DFT results

When a Zn vacancy with added H (charge +2; spin moment 1 μB; 2.5 Å into the amorphous InGaZn4O7 from the interface; nearest its centre are O at 1.4 Å, Ga at 1.4 Å and O at 1.9 Å) in a stack of amorphous HfO2 on an amorphous InGaZn4O7 substrate is calculated with PBEsol on HSE06 geometries (remark: atoms' shifts narrowly missed their lab check; one small model of the interface; includes a wider rearrangement of the stack; atoms move off their sites; the passivant doesn't stay bonded at the defect), the initial-state Zn 2p binding energy shift due to the defect, for a single atom 4.0 Å from the defect centre is -0.26 eV, the initial-state O 1s binding energy shift due to the defect, for a single atom 4.0 Å from the defect centre is -0.38 eV, the initial-state O 1s binding energy shift due to the defect, for a single atom 4.1 Å from the defect centre is 0.10 eV, the initial-state Zn 2p binding energy shift due to the defect, for a single atom 4.2 Å from the defect centre is 0.17 eV, the initial-state O 1s binding energy shift due to the defect, for a single atom 4.3 Å from the defect centre is 0.16 eV and the initial-state In 3d binding energy shift due to the defect, for a single atom 4.6 Å from the defect centre is 0.31 eV.